DFT results

r2SCANh predicts that Cu2O(SO4) in C2/m has a calculated least direct gap of 2.65 eV.
HSEsol predicts that tetragonal TlInTe2 in I4/mcm has a calculated least direct gap of 0.93 eV.